Calculated properties

compound; symmetry; theory; remark; result
In2Al4As3P3; P3m1; r2SCAN; -; theoretical smallest direct gap 1.554 eV
Cd2PdY3; #164; TM; doubtful: it includes the strain energy of another functional's geometry; formation energy -0.46 eV/atom